When unstrained AgO4I (I41/a) is measured, the band gap is 1.69 eV (direct). When AgO4I in I-42m ((001) in-plane biaxial strain of +2%) is calculated with GW (G₀W₀@LDA), the calculated Eg is 1.89 eV.
We ran revPBE+D3(BJ) on ordered Ga0.5Al0.5N in Pm and found that its calculated Eg is 3.06 eV.